First-principles data

α-quartz SiO₂(0001) with 9.7 geminal silanols per nm², band of the Si-O stretch of OH bonded to Si (2 modes per cell) at the reacting site before the step O-H* + HfCl4 → O-HfCl3* + HCl, 1.4 nm² cell | rev-vdW-DF2 | mean length of the bonds involved in the stretch 1.631 angstrom